Calculated properties

| Crystal | Space group | Case | Functional | Work function [eV] |
|---|---|---|---|---|
| tetragonal PoGa2Se4 | I4/m, tetragonal | (100) slab, 3.8 Å film | DFT (r2SCAN) | 6.16 |